According to DFT-LDA, a substitutional O impurity at the N site in ScZrN (P3m1) (1 in 9) (remark: doubtful: it includes the strain energy of another functional's geometry) has a substitution energy of -1.69 eV. According to HSE06 hybrid DFT, Ni substituting for Al (site 1 of 6) in TaNb3Al12 (P2/m) (1 in 24) has a substitution energy of 0.83 eV. At the DFT (PBEsol) level, a substitutional Cd impurity at the Nb site in NbAu2 (P6/mmm) (1 in 9) (remark: doubtful) shows a substitution energy of 1.09 eV. At the HSE06 hybrid DFT level, a substitutional Se impurity at the N site (site 3 of 3) in α-P3N5 (C2/c) (1 in 30) (remark: doubtful: two programs disagree under PBEsol) shows a substitution energy of 4.95 eV. According to SOGGA, a substitutional Bi impurity at the Zn site in Ca5ZnO6 (C2/m) (1 in 4) (remark: doubtful: it includes the strain energy of another functional's geometry) has a substitution energy of 2.38 eV. At the MACE-MPA-0 (machine-learned potential) level, a substitutional As impurity at the Sb site (site 6 of 8) in ordered In0.25Ga0.375Al0.375Sb (P1) (1 in 16) shows a substitution energy of -0.19 eV. According to SevenNet-0 (machine-learned potential), a substitutional Cd impurity at the Zn site (next to 3 Pt and 5 Zn) in Ca3Pt4Zn7 (P-1) (1 in 14) has a substitution energy of 0.29 eV. According to DFT-LDA, a substitutional Br impurity at the S site (site 2 of 2) in MgCd2S3 (Immm) (1 in 15) (remark: doubtful: it includes the strain energy of another functional's geometry) has a substitution energy of -0.10 eV. At the DFT (PBEsol) level, N substituting for P (site 3 of 3) in Ga8P3As5 (Cm) (1 in 6) shows a substitution energy of 1.15 eV. According to r2SCAN meta-GGA, a substitutional Zr impurity at the Hf site in ordered Hf0.5Ti0.5Al (P4/mmm) (1 in 8) has a substitution energy of -0.17 eV. At the r2SCAN meta-GGA level, a substitutional Ir impurity at the Co site (11-fold site) in CaCo6As4 (P-6m2) (1 in 18) (remark: doubtful: the cells may be in different spin or electronic states, so their differences needn't come from the stated change) shows a substitution energy of -0.23 eV. According to PET-OMat-S (machine-learned potential), a substitutional Sr impurity at the Ta site in wolframite-type GaTaO4 (1 in 4) has a substitution energy of 6.83 eV. According to HSE06 hybrid DFT, a substitutional Ga impurity at the Si site (9-fold site) in PdNi2Si4 (R-3m) (1 in 16) has a substitution energy of -0.16 eV. At the r²SCAN+SOC level, a substitutional Ag impurity at the Au site in BaAuCu (P-6m2) (1 in 8) (remark: doubtful: it includes the strain energy of another functional's geometry) shows a substitution energy of 1.02 eV. At the DFT (PBEsol) level, a substitutional Co impurity at the Ru site in RuRhNi2Al4 (P4/mmm) (1 in 4) shows a substitution energy of 0.37 eV. At the r²SCAN+SOC level, a substitutional Zr impurity at the Nb site (14-fold site) in ordered Ta0.5Nb0.5W1.75Mo0.25 (P3m1) (1 in 6) (remark: doubtful: it includes the strain energy of another functional's geometry) shows a substitution energy of 0.73 eV.